With PBEsol ΔSCF on r2SCAN+rVV10 geometries, we obtain for a surface O atom (bonded to 2 Zr, and to Hf of the adsorbate; 0.7 Å below the adsorbate-free surface's top heavy atom) beside the adsorbed product of the step O-Hf(C5H5)(NMe2)2* + H2O → O-Hf(C5H5)(NMe2)(OH)* + HNMe2 (earlier: HfCp(NMe2)3 binds at O-H and loses NMe2 as HNMe2) on hydroxylated (001) face of monoclinic-phase ZrO₂ bearing 7.5 bridging OH groups per square nanometer (coverage 0.93 per nm²) (remark: its lab check passed, but had no case like this; the product may have lower forms) an O 1s core ionization energy (relative to the vacuum level of the surface with no adsorbate, calibrated using one experimental peak) of 534.77 eV and an O 1s CLS relative to the substrate component of -0.36 eV.

With HSE06 ΔSCF on r2SCAN+rVV10 geometries, we obtain for a surface O atom (bonded to 3 Hf, and to Hf of the adsorbate; 1.5 Å below the adsorbate-free surface's top heavy atom) beside reacted Hf(NMe2)4 (split into C6H19HfN3 (with H from the slab, on Hf and O) and C2H7N (with H from the slab, with no bond to the surface)) on hydroxylated monoclinic HfO₂(-111) slab carrying 2.3 terminal OH groups, 2.3 bridging OH groups and 2.3 H₂O molecules per square nanometer of surface (coverage 0.76 per nm²) (remark: its lab check passed, but had no case like this; other products may be lower) an O 1s core ionization energy (relative to the vacuum level of the surface with no adsorbate, calibrated using one experimental peak) of 534.75 eV and an O 1s CLS relative to the substrate component of 0.03 eV.

Calculations on an O atom (bonded to C and In; accepting 2 H bonds from O) of intact adsorbed InMe2(OiPr) on α-cristobalite SiO₂(101) with 4.9 Q³ silanols/nm² (coverage 0.61 per nm²) with r2SCAN ΔSCF on r2SCAN+rVV10 geometries (remark: its lab check passed, but had no case like this; at best metastable, as a reacted form is lower) yield an O 1s core ionization energy (relative to the vacuum level of the surface with no adsorbate, calibrated using one experimental peak) of 536.57 eV, an O 1s CLS relative to the substrate component of -1.40 eV, an initial-state part of BE(O 1s) − BE(substrate O 1s) of -0.66 eV and an O 1s XPS shift due to final-state effects, measured from the substrate's own peak of -0.74 eV.

With PBEsol ΔSCF on r2SCAN+rVV10 geometries, we obtain for a surface O atom (bonded to H and 2 Al, and to Al of the adsorbate; donating an H bond to O; 0.2 Å above the adsorbate-free surface's top heavy atom) beside the adsorbed product of the step O-H* + AlMe3 → O-AlMe2* + CH4 on hydroxylated α-Al₂O₃(0001) slab carrying 15.3 bridging OH groups per square nanometer of surface (coverage 0.73 per nm²) (remark: its lab check passed, but had no case like this; the product may have lower forms) an O 1s core ionization energy (relative to the vacuum level of the surface with no adsorbate, calibrated using one experimental peak) of 536.67 eV and an O 1s CLS relative to the substrate component of 2.33 eV.